Stillinger-Weber (force field) run on Hg3Cd2Te5 [R3m, No. 160], -2% (0001) biaxial strain finished: strain energy per atom = 6.359 meV per atom, average in-plane normal stress (+ tensile, − compressive) = -1.540 GPa
DFT-PBEsol run on Li2InGaSe4 [I-4], +1% uniaxial strain along [001] finished: strain energy per atom = 0.181 meV per atom, stress along the uniaxial loading direction (positive for tension) = 0.242 GPa